Computed values

Task: estimate the DFT (r2SCAN) result for BaMg₂Bi₂ (space group P-3m1).
Answer: formation energy from the elements -0.80 eV/atom

Q: What does DFT (r2SCAN) give for CaBeBCN (space group P4/mbm)?
A: The shear elastic modulus is 84 GPa and the Young's modulus (Y) is 208 GPa.

Q: What does r2SCAN+D4 give for BiCuTe (space group P3m1)?
A: The density is 9.13 g/cm3 and the electronic DOS g(E_F) is 0.379 per eV per atom.

Q: What does r2SCAN+rVV10 give for WMoSe4 (space group Ama2)?
A: The average volume per atom is 21.6 A^3/atom.

Q: What does SCAN give for ZnAl₂SnP₄ (space group I-4)?
A: The magnetization M is 0.00 μ_B/atom.

Task: estimate the r2SCAN+rVV10 result for PbSn₃O₈ (space group Cmmm).
Answer: formation energy from the elements -1.71 eV/atom

Task: estimate the DFT-PBEsol result for Ta₆NbVP₈ (space group Pmm2).
Answer: shear elastic modulus 125 GPa and Young's modulus (Y) 314 GPa

Task: estimate the DFT (r2SCAN) result for CaYSiBO6 (space group Cm).
Answer: magnetization M 0.00 μ_B/atom

Task: estimate the r2SCAN+rVV10 result for Ba₉Ir₂ (space group Im-3) (remark: the magnetic order is undecided).
Answer: highest magnetic moment on any atom 0.15 μB, saturation magnetic polarisation J_s 0.02 T and modulus of the electron spin polarization P(E_F) 21 %

Task: estimate the DFT (r2SCAN) result for TiSnO₄ (space group Pbcn).
Answer: shear elastic modulus 108 GPa and Young's modulus (Y) 276 GPa

Q: What does DFT (r2SCAN) give for YNi₂Si₂ (space group I4/mmm)?
A: The average energy of a set of vacancies is 2.06 eV.

Task: estimate the r2SCAN+rVV10 result for a (01-12) slab of Sr₂CdS₃ (space group P-3m1).
Answer: ionization energy 4.92 eV